Simulation summary

crystal; space group; system; method; remark; result
orthorhombic Ca5SbP2; Fmmm, #69; point defect S_P, 1 in 8; r2SCAN meta-GGA; -; ΔE_sub -1.23 eV
tetragonal intermetallic PdNiAu6; I4/mmm, #139; (100) surface, 10.1 Å film; HSE06 hybrid DFT; doubtful: it includes the strain energy of another functional's geometry; surface energy σ 1.13 J m-2
SnPt2S2Se4; C2/m; -; TM; doubtful: it includes the strain energy of another functional's geometry; ΔE_f -0.44 eV/atom
tetragonal CaFePN; P4/nmm, #129; (100) surface, 7.3 Å film; vdW-DF-cx; -; work function φ 3.34 eV
MnCo4; I4/m; (100) surface, 8.2 Å film; HSE06 hybrid DFT; -; work function φ 3.92 eV
Cr2Ru; Fd-3m; neutral Cr-on-Ru antisite, 24-atom cell; TASK; -; D(E) averaged from about 0.4 eV below to about 0.4 eV above E_F 0.873 states/eV per atom
D03 Mg3Y; -; neutral point defect V_Y, 32-atom cell; HSE03; -; D(E) averaged from about 0.4 eV below to about 0.4 eV above E_F 0.425 states/eV per atom
orthorhombic Cu2AsSe2S; Cmc21, #36; (010) surface, 11.0 Å film; r2SCAN meta-GGA; -; surface energy σ 0.11 J m-2
Ba2Ru2AsPF2; Imma; -; DFT (PBEsol); -; ΔE_f -1.95 eV/atom
monoclinic Si7C; Cm, #8; point defect P_C (site 2 of 2), 1 in 4; WC; -; D(E) averaged from about 0.4 eV below to about 0.4 eV above E_F 0.116 states/eV per atom
B19 WIr; Pmma, #51; -; vdW-DF-C09; doubtful: it includes the strain energy of another functional's geometry; ΔE_f -0.32 eV/atom
orthorhombic TaNb5As3P3; Imm2, #44; -; r²SCAN+D3(BJ); -; D(E) averaged from about 0.4 eV below to about 0.4 eV above E_F 0.238 states/eV per atom
tetragonal copper molybdenum selenide (Cu2MoSe4); I-42m, #121; atomically thin sheet, 4 layers; optPBE-vdW; -; IP 5.42 eV
triclinic Ge6SSe4Te; P1, #1; neutral point defect Cu_i, 24-atom cell, from the pure elements; vdW-DF2; doubtful: it includes the strain energy of another functional's geometry; defect formation enthalpy ΔH_f 2.79 eV
PtNiCu2; I4/mmm; neutral Cu vacancy, 32-atom cell, from the pure elements; PET-OMat-S (machine-learned potential); -; defect formation enthalpy ΔH_f 1.37 eV
rhombohedral cesium bromide (CsBr3); R-3m, #166; point defect S_Br (2-fold site), 1 in 24; AM05; -; "net spin magnetisation per cell 0.999 μB; maximum site-projected spin moment 0.405 μB"
cubic intermetallic Ta2WMn; Fm-3m, #225; point defect Cr_W, 25% Cr; GAM; -; D(E) averaged from about 0.4 eV below to about 0.4 eV above E_F 0.750 states/eV per atom
monoclinic copper hafnium selenide (Cu2HfSe3); P21/m, #11; -; optB88-vdW; doubtful: it includes the strain energy of another functional's geometry; ΔE_f -0.71 eV/atom
BaHAt; P4/nmm; -; DFT (PBEsol); -; incompressibility 27 GPa
tetragonal intermetallic BaMg6Sn2; P4/mmm, #123; point defect Li_Mg (14-fold site), 1 in 24; HSE06 hybrid DFT; -; D(E) averaged from about 0.4 eV below to about 0.4 eV above E_F 0.272 states/eV per atom
Ta3TiC4; I4/mmm; (100) surface, 8.8 Å film; r2SCAN meta-GGA; -; surface energy σ 1.64 J m-2
cubic intermetallic V15Ru; Pm-3m, #221; neutral point defect v_V (site 4 of 4), 32-atom cell; vdW-DF2; -; D(E) averaged from about 0.4 eV below to about 0.4 eV above E_F 1.411 states/eV per atom
triclinic Cd3Hg3Se2Te4; P1, #1; point defect As_Te (4-fold site), 1 in 8; DFT (PBEsol); -; ΔE_sub 1.03 eV
trigonal Ge5Si; P31m, #157; point defect As_Si, 8.33% As; r2SCAN meta-GGA; -; "a-axis length 6.901 Å; length of lattice vector c 6.528 Å; average bond length at the dopant site (4 nearest neighbors) 2.506 Å; volume change per atom 0.719 %"